Compound	Space group	Case	Method	Remark	Formation enthalpy [eV/atom]
zinc nitride fluoride (Zn$_2$NF)	Fd$\bar{3}$m	-	PET-MAD-S 1.6 (machine-learned potential)	-	-0.9
BaAuCu$_2$	R$\bar{3}$m	-	DFT-LDA	doubtful: it includes the strain energy of another functional's geometry	-0.2
Cd2HfZrN4	Imma	Imma order with 46% unlike pairs	DFT (PBEsol)	-	-0.8
Sr$_2$CaHf$_3$O$_9$	Pm	-	DFT-LDA	doubtful: it includes the strain energy of another functional's geometry	-4.0
Zr$_4$AlSiC$_2$	P$\bar{6}$m2	-	WC	-	-0.8
TiRuCu	I4mm	-	DFT (r2SCAN)	-	-0.3
Na$_2$InScSe$_4$	I$\bar{4}$	-	AM05	doubtful: it relaxed to a cell whose proportions differ from the given one's by over 8%	-1.1
Fe$_6$Si	R$\bar{3}$m	FM	DFT (r2SCAN)	-	-0.1
ZrNi$_5$Ag$_2$	I4/mmm	-	DFT (r2SCAN)	-	0.0
CrAu$_3$	I4/mmm	-	DFT (r2SCAN)	-	-0.1
Y2Ru3Cu	R-3m	-	SCAN	doubtful: it includes the strain energy of another functional's geometry	-0.3
TiMo$_2$TaTe$_8$	Pmm2	-	BEEF-vdW	doubtful: it includes the strain energy of another functional's geometry	-0.3